DFT results

HISS run on V2RhPd (space group P4/mmm) (remark: without LO-TO splitting) finished: highest zone-center phonon frequency = 302 cm-1
PET-OMat-S (machine-learned potential) run on MgNiGa (space group I4mm) (remark: without LO-TO splitting) finished: highest zone-center phonon frequency = 287 cm-1
PET-OMat-S (machine-learned potential) run on Ir12Co2Ni (space group I4/m) (remark: without LO-TO splitting) finished: highest zone-center phonon frequency = 213 cm-1
MACE-MPA-0 (machine-learned potential) run on Y6Fe4AgAu (space group I4/mmm) (remark: without LO-TO splitting) finished: highest zone-center phonon frequency = 144 cm-1
rVV10 run on C11H12FAtN4O3 (space group P1) (remark: doubtful: the cell isn't fully relaxed; without LO-TO splitting) finished: highest zone-center phonon frequency = 3545 cm-1
LDA run on MgPb3Se4 (space group P-43m) (remark: without LO-TO splitting) finished: highest zone-center phonon frequency = 236 cm-1
PET-OMat-S (machine-learned potential) run on Ag12In3Sn (space group P4/mmm) (remark: without LO-TO splitting) finished: highest zone-center phonon frequency = 137 cm-1
MACE-MPA-0 (machine-learned potential) run on Ir3WO8 (space group Immm) (remark: without LO-TO splitting) finished: highest zone-center phonon frequency = 659 cm-1